First-principles data

amorphous multicomponent oxide with In, Ga and Zn cations in a mole ratio of 2:2:1, O atom (bonded to 1 In and 2 Ga; 1.69 Å from the defect) at interstitial H (charge +1; as a hydroxyl; nearest metals Ga at 2.3 Å, Ga at 2.5 Å, Ga at 2.5 Å, In at 2.6 Å and Zn at 3.0 Å) by LAK on r2SCAN geometries (remark: such values missed their lab check; a learned potential made the glass) → NQCC C_Q for ¹⁷O 3.88 MHz
amorphous multicomponent oxide with In, Ga and Zn cations in a mole ratio of 1:3:2, O atom (neighbours Ga at 1.89 Å (which has 3 O), Zn at 2.02 Å (4 O), Zn at 2.04 Å (4 O), In at 2.26 Å (6 O); 2.75 Å from the defect) at interstitial H (charge -1; as H on metal; nearest metals Ga at 1.6 Å, Ga at 2.5 Å, Zn at 2.8 Å, Zn at 2.9 Å and Zn at 3.4 Å) by LAK on r2SCAN geometries (remark: such values missed their lab check; a learned potential made the glass; usually not the lowest form at this charge; includes a lasting rearrangement of the glass; the sign means little, as η is near 1) → NQCC C_Q for ¹⁷O 2.59 MHz, quadrupolar asymmetry parameter ηQ 0.90
a-InGaZnO4 cooled at a rate of 3 × 10¹² K/s, O atom (bonded to 1 In, 1 Ga and 2 Zn; 3.26 Å from the defect) at interstitial H (charge -1; as H on metal; nearest metals Zn at 1.8 Å, In at 1.9 Å, Zn at 2.5 Å, In at 3.4 Å and Zn at 3.5 Å) by r2SCAN (remark: such values missed their lab check; a learned potential made the glass; usually not the lowest form at this charge; includes a lasting rearrangement of the glass) → NQCC C_Q for ¹⁷O -2.59 MHz, quadrupolar asymmetry parameter ηQ 0.69
a-GaZnO (Ga:Zn = 5:1), O atom (bonded to 3 Ga; 2.66 Å from the defect) at an O vacancy holding two H (charge 0; as two H on metals; the missing O was bonded to 2 Ga and 2 Zn; nearest metals Zn at 1.8 Å, Ga at 2.0 Å, Ga at 2.1 Å, Zn at 2.3 Å and Ga at 3.3 Å) by r2SCAN (remark: such values missed their lab check; a learned potential made the glass) → NQCC C_Q for ¹⁷O 5.47 MHz, quadrupolar asymmetry parameter ηQ 0.26
amorphous In-Zn oxide (In:Zn = 1:5), O atom (bonded to 1 In and 3 Zn; 3.60 Å from the defect) at an O vacancy holding one H (charge -1; as H on metal; the missing O was bonded to 1 In and 3 Zn; nearest metals Zn at 1.8 Å, Zn at 2.2 Å, In at 2.3 Å, Zn at 2.5 Å and Zn at 3.1 Å) by LAK on r2SCAN geometries (remark: such values missed their lab check; a learned potential made the glass; it may ionize in a larger cell; metals trap two of the electrons, and in HSE06 such forms are almost never as stable as charge +1) → NQCC C_Q for ¹⁷O -2.54 MHz
amorphous In2O3, O atom (bonded to 3 In; 3.06 Å from the defect) at an O vacancy (charge +2; the missing O was bonded to 3 In; nearest metals In at 2.5 Å, In at 2.9 Å, In at 3.2 Å, In at 3.6 Å and In at 3.8 Å) by HSE06 on r2SCAN geometries (remark: such values missed their lab check; a learned potential made the glass; includes a lasting rearrangement of the glass) → NQCC C_Q for ¹⁷O -4.67 MHz
a-InGaO (In:Ga = 1:2), O atom (bonded to 1 In and 2 Ga at 1.80 to 2.09 Å), pristine, quenched model 1 by HSE06 on r2SCAN geometries (remark: such values missed their lab check; a learned potential made the glass) → NQCC C_Q for ¹⁷O 5.95 MHz
amorphous multicomponent oxide with In, Ga and Zn cations in a mole ratio of 4:2:3, O atom (bonded to 2 In and 1 Zn; 2.84 Å from the defect) at an O vacancy (charge 0; the missing O was bonded to 2 In and 2 Zn; nearest metals In at 1.7 Å, In at 2.2 Å, Zn at 2.2 Å, Zn at 2.6 Å and In at 3.4 Å) by HSE06 on r2SCAN geometries (remark: such values missed their lab check; a learned potential made the glass) → NQCC C_Q for ¹⁷O 6.35 MHz
amorphous multicomponent oxide with In, Ga and Zn cations in a mole ratio of 2:1:2, O atom (bonded to 1 In, 1 Ga and 1 Zn; 3.24 Å from the defect) at an O vacancy (charge 0; the missing O was bonded to 2 Ga and 1 Zn; nearest metals Ga at 1.4 Å, Ga at 1.7 Å, Zn at 2.0 Å, Zn at 3.0 Å and In at 3.2 Å) by r2SCAN (remark: such values missed their lab check; a learned potential made the glass) → NQCC C_Q for ¹⁷O -3.60 MHz, quadrupolar asymmetry parameter ηQ 0.50
a-InZnO (In:Zn = 2:1), O atom (bonded to 4 In at 2.12 to 2.40 Å), pristine, quenched model 2 by HSE06 on r2SCAN geometries (remark: such values missed their lab check; a learned potential made the glass) → NQCC C_Q for ¹⁷O 3.19 MHz
amorphous multicomponent oxide with In, Ga and Zn cations in a mole ratio of 10:1:1, O atom (bonded to 3 In at 2.07 to 2.16 Å), pristine, quenched model 2 by r2SCAN with semicore states (remark: such values missed their lab check; a learned potential made the glass) → NQCC C_Q for ¹⁷O 5.28 MHz
amorphous multicomponent oxide with In, Ga and Zn cations in a mole ratio of 1:2:1, O atom (bonded to 3 Ga; 3.42 Å from the defect) at an O vacancy holding two H (charge +2; as one H on metal and a hydroxyl; the missing O was bonded to 1 In, 2 Ga and 1 Zn; nearest metals Ga at 1.7 Å, Ga at 2.2 Å, In at 2.4 Å, Zn at 2.5 Å and Zn at 3.6 Å) by r2SCAN (remark: such values missed their lab check; a learned potential made the glass) → NQCC C_Q for ¹⁷O 6.00 MHz, quadrupolar asymmetry parameter ηQ 0.33
amorphous In-Ga-Zn oxide (In:Ga:Zn = 3:1:2), O atom (neighbours Zn at 1.89 Å (which has 4 O), Zn at 1.91 Å (5 O), In at 2.10 Å (6 O); 3.59 Å from the defect) at an O vacancy holding one H (charge -1; as H on metal; the missing O was bonded to 3 In and 1 Zn; nearest metals In at 1.7 Å, In at 2.1 Å, In at 2.5 Å, In at 2.7 Å and Zn at 3.7 Å) by HSE06 on r2SCAN geometries (remark: such values missed their lab check; a learned potential made the glass; it may ionize in a larger cell; metals trap two of the electrons, and in HSE06 such forms are almost never as stable as charge +1) → NQCC C_Q for ¹⁷O 3.72 MHz, quadrupolar asymmetry parameter ηQ 0.55
amorphous In-Ga-Zn oxide (In:Ga:Zn = 5:1:6), O atom (bonded to 2 In and 2 Zn at 2.04 to 2.29 Å), defect-free, quenched sample 3 by r2SCAN with semicore states (remark: such values missed their lab check; a learned potential made the glass) → NQCC C_Q for ¹⁷O 3.84 MHz
amorphous multicomponent oxide with In, Ga and Zn cations in a mole ratio of 1:1:2, O atom (bonded to 3 In and 1 Zn at 1.97 to 2.31 Å), pristine, quenched model 5 by LAK on r2SCAN geometries (remark: such values missed their lab check; a learned potential made the glass) → NQCC C_Q for ¹⁷O -2.07 MHz
a-InGaO (In:Ga = 1:5), O atom (bonded to 3 Ga; 2.56 Å from the defect) at an O vacancy (charge 0; the missing O was bonded to 3 Ga; nearest metals Ga at 1.4 Å, Ga at 1.5 Å, Ga at 2.3 Å, Ga at 2.7 Å and Ga at 3.4 Å) by r2SCAN (remark: such values missed their lab check; a learned potential made the glass; includes a lasting rearrangement of the glass) → NQCC C_Q for ¹⁷O 5.17 MHz, quadrupolar asymmetry parameter ηQ 0.55